Computed values

1. CGeSi$_{10}$ (space group Cm): DFT-PBEsol ΔE$_f$ 0.2 eV atom⁻¹
2. Mg5Se2Te3 (space group I-4m2): DFT (LDA) ΔE$_f$ -1.0 eV atom⁻¹